| formula | symmetry | method | remark | result |
|---|---|---|---|---|
| KHgS | C2/m | PET-OMAD-S (machine-learned potential) | - | wavenumber of the lowest-lying optical phonon at the Brillouin zone centre (negative if imaginary) 42.11 cm⁻¹ |
| Mg3Y2Cu | P6_3/mmc | DFT-PBEsol | - | wavenumber of the lowest-lying optical phonon at the Brillouin zone centre (negative if imaginary) 22.96 cm⁻¹ |
| CeTi2O6 | P-31m | MACE-MPA-0 (machine-learned potential) | - | wavenumber of the lowest-lying optical phonon at the Brillouin zone centre (negative if imaginary) 41.96 cm⁻¹ |
| YGa3Al2 | P-3m1 | MACE-MPA-0 (machine-learned potential) | - | wavenumber of the lowest-lying optical phonon at the Brillouin zone centre (negative if imaginary) 81.41 cm⁻¹ |
| Co2Ni2GeSi3 | Fmm2 | PET-OMat-S (machine-learned potential) | doubtful: it relaxed to a cell whose proportions differ from the given one's by over 8% | wavenumber of the lowest-lying optical phonon at the Brillouin zone centre (negative if imaginary) -39.95 cm⁻¹ |
| Ti2Al3 | P4/m | PET-OMat-S (machine-learned potential) | - | wavenumber of the lowest-lying optical phonon at the Brillouin zone centre (negative if imaginary) 188.2 cm⁻¹ |
| LaIrO4 | P2_1/c | DFT-PBEsol | - | wavenumber of the lowest-lying optical phonon at the Brillouin zone centre (negative if imaginary) 30.25 cm⁻¹ |
| LaInAl | P-6m2 | DFT-PBEsol | - | wavenumber of the lowest-lying optical phonon at the Brillouin zone centre (negative if imaginary) 72.34 cm⁻¹ |
| HfZrRuRh | F-43m | MACE-MPA-0 (machine-learned potential) | - | wavenumber of the lowest-lying optical phonon at the Brillouin zone centre (negative if imaginary) 119.5 cm⁻¹ |
| Ca2Ir2In | P4/mbm | PET-OMAD-S (machine-learned potential) | - | wavenumber of the lowest-lying optical phonon at the Brillouin zone centre (negative if imaginary) 44.27 cm⁻¹ |
| Li6NCl3 | P-3m1 | DFT-PBEsol | - | wavenumber of the lowest-lying optical phonon at the Brillouin zone centre (negative if imaginary) 87.06 cm⁻¹; relative permittivity εr (electronic contribution, averaged over directions) 3.579; directionally averaged long-wavelength refractive index 1.892; Δn (ne − no) -0.025 |
| TaMo7 | R-3m | PET-OMat-S (machine-learned potential) | - | wavenumber of the lowest-lying optical phonon at the Brillouin zone centre (negative if imaginary) 134.0 cm⁻¹ |
| RuInO4 | P2/c | MACE-MPA-0 (machine-learned potential) | not the ground state | wavenumber of the lowest-lying optical phonon at the Brillouin zone centre (negative if imaginary) 101.0 cm⁻¹ |
| Cu2HgGeSTe3 | Cm | PET-MAD-S 1.6 (machine-learned potential) | - | wavenumber of the lowest-lying optical phonon at the Brillouin zone centre (negative if imaginary) 32.11 cm⁻¹ |
| HfMoO4 | I4_1/amd | DFT-PBEsol | - | wavenumber of the lowest-lying optical phonon at the Brillouin zone centre (negative if imaginary) -87.35 cm⁻¹ |
| TiNb5 | Cmmm | PET-MAD-S 1.6 (machine-learned potential) | - | wavenumber of the lowest-lying optical phonon at the Brillouin zone centre (negative if imaginary) 79.51 cm⁻¹ |
| TaZn3 | P6_3/mmc | DFT-PBEsol | - | wavenumber of the lowest-lying optical phonon at the Brillouin zone centre (negative if imaginary) 66.28 cm⁻¹ |
| In5PAs3Sb | Imm2 | PET-OMat-S (machine-learned potential) | - | wavenumber of the lowest-lying optical phonon at the Brillouin zone centre (negative if imaginary) 37.16 cm⁻¹ |
| Fe2Al | P-3m1 | MACE-MPA-0 (machine-learned potential) | - | wavenumber of the lowest-lying optical phonon at the Brillouin zone centre (negative if imaginary) 174.7 cm⁻¹ |
| YRhBi2 | C2/m | DFT-PBEsol | - | wavenumber of the lowest-lying optical phonon at the Brillouin zone centre (negative if imaginary) 37.38 cm⁻¹ |
| ZrRhCuSi2 | I-4m2 | DFT-PBEsol | - | wavenumber of the lowest-lying optical phonon at the Brillouin zone centre (negative if imaginary) 116.6 cm⁻¹ |
| CaAg4P2 | P4_2/mnm | PET-OMat-S (machine-learned potential) | - | wavenumber of the lowest-lying optical phonon at the Brillouin zone centre (negative if imaginary) 42.38 cm⁻¹ |
| Nb4InC2Bi | P-6m2 | MACE-MPA-0 (machine-learned potential) | - | wavenumber of the lowest-lying optical phonon at the Brillouin zone centre (negative if imaginary) 41.07 cm⁻¹ |
| Sr3Mg2 | P4/mmm | PET-OMAD-S (machine-learned potential) | - | wavenumber of the lowest-lying optical phonon at the Brillouin zone centre (negative if imaginary) 34.07 cm⁻¹ |
| FeCo3Ni4 | R3m | DFT-PBEsol | - | wavenumber of the lowest-lying optical phonon at the Brillouin zone centre (negative if imaginary) 52.22 cm⁻¹ |
| LaBiTe | Pnma | PET-OMAD-S (machine-learned potential) | - | wavenumber of the lowest-lying optical phonon at the Brillouin zone centre (negative if imaginary) 36.16 cm⁻¹ |
| LaYAgAl | F-43m | PET-OMAD-S (machine-learned potential) | - | wavenumber of the lowest-lying optical phonon at the Brillouin zone centre (negative if imaginary) 73.61 cm⁻¹ |
| Pt4Si | P4/nmm | SevenNet-0 (machine-learned potential) | - | wavenumber of the lowest-lying optical phonon at the Brillouin zone centre (negative if imaginary) 48.54 cm⁻¹ |
| Ta3Mo4 | R-3m | DFT-PBEsol | - | wavenumber of the lowest-lying optical phonon at the Brillouin zone centre (negative if imaginary) 133.1 cm⁻¹ |
| HfTi2VSe8 | P2/m | rVV10 | - | wavenumber of the lowest-lying optical phonon at the Brillouin zone centre (negative if imaginary) 68.87 cm⁻¹ |
| Sc3Hf4Zr4 | Immm | PET-OMat-S (machine-learned potential) | - | wavenumber of the lowest-lying optical phonon at the Brillouin zone centre (negative if imaginary) 26.01 cm⁻¹ |
| Pt3Sn2 | Pnma | PET-OMat-S (machine-learned potential) | - | wavenumber of the lowest-lying optical phonon at the Brillouin zone centre (negative if imaginary) -34.25 cm⁻¹ |